{"formula": "TaNaRbCl6", "sg": "P-31c", "xc": "r2SCAN+rVV10", "calculated direct gap E_g^dir [eV]": 0.42, "calculated band gap in the presence of spin-orbit coupling [eV]": 0.38}
{"formula": "K2RbCs3F6", "sg": "C2/m", "xc": "DFT-HSE06", "calculated direct gap E_g^dir [eV]": 7.61, "calculated band gap in the presence of spin-orbit coupling [eV]": 7.58}
{"formula": "VRb2Cl3F", "sg": "Immm", "xc": "r2SCAN+U+rVV10", "calculated direct gap E_g^dir [eV]": 2.88}
{"formula": "PuAg2O4", "sg": "P2/m", "xc": "DFT-HSE06", "calculated direct gap E_g^dir [eV]": 1.83}
{"formula": "barium orthosilicate", "sg": "P2_1/m", "xc": "DFT-HSE06", "calculated direct gap E_g^dir [eV]": 6.16, "calculated band gap in the presence of spin-orbit coupling [eV]": 6.13}
{"formula": "Na2HAsO4", "sg": "P2_1", "xc": "DFT-HSE06", "calculated direct gap E_g^dir [eV]": 5.79, "calculated band gap in the presence of spin-orbit coupling [eV]": 5.66}
{"formula": "CdOsK2H6", "sg": "P-3m1", "xc": "DFT-HSE06", "calculated direct gap E_g^dir [eV]": 3.51, "calculated band gap in the presence of spin-orbit coupling [eV]": 3.08, "calculated minimum direct band gap with spin-orbit coupling [eV]": 3.35}
{"formula": "CrBaKS4", "sg": "P2_1/m", "xc": "DFT-HSE06", "calculated direct gap E_g^dir [eV]": 0.92}
{"formula": "OsCoYb2O6", "sg": "P-1", "xc": "DFT-HSE06", "calculated direct gap E_g^dir [eV]": 0.83}
{"formula": "C13H10CrO5S", "sg": "P-1", "xc": "DFT-HSE06", "calculated direct gap E_g^dir [eV]": 2.70, "calculated band gap in the presence of spin-orbit coupling [eV]": 2.69}
{"formula": "AuRb6Br3Cl2", "sg": "C2/m", "xc": "DFT-HSE06", "calculated direct gap E_g^dir [eV]": 4.10, "calculated band gap in the presence of spin-orbit coupling [eV]": 4.02, "calculated minimum direct band gap with spin-orbit coupling [eV]": 4.02}
{"formula": "SnCs2Te3O12", "sg": "R-3m", "xc": "DFT-HSE06", "calculated direct gap E_g^dir [eV]": 2.86, "calculated band gap in the presence of spin-orbit coupling [eV]": 2.63, "calculated minimum direct band gap with spin-orbit coupling [eV]": 2.87}